Task: estimate the WC result for Hf substituting for W (HfW) (site 2 of 2) in tungsten molybdenum carbide (W4Mo3C7) (space group P-6m2) (x_Hf = 25%).
Answer: DOS near E_F (about ±0.4 eV) 0.331 states/eV per atom

Task: estimate the mBEEF result for intermetallic Pd3NiGa4 (space group R3).
Answer: DOS near E_F (about ±0.4 eV) 0.308 states/eV per atom

Q: What does MN15-L give for a neutral Al vacancy (14-fold site) in Fe2PtAl3 (space group P4/mmm) (24-atom cell)?
A: The DOS near E_F (about ±0.4 eV) is 0.601 states/eV per atom, the spin polarization near the Fermi level is -48.25 % and the max. atomic spin moment m_s is 2.676 μ_B.

Q: What does rMS-RPBEl give for Mo substituting for vanadium (Mo_V) in Cu3Au-type VIr3 (1 of 8 replaced)?
A: The DOS near E_F (about ±0.4 eV) is 0.612 states/eV per atom.